Calculated properties

formula	space group	case	functional	remark	emission bandwidth at 300 K for hole capture by a center of charge +1 [eV]
Cs2LiScCl6	R-3m	substitutional Gd impurity at the Li site	r2SCAN+rVV10 with HSE06 band edges	further charges may be stable	0.52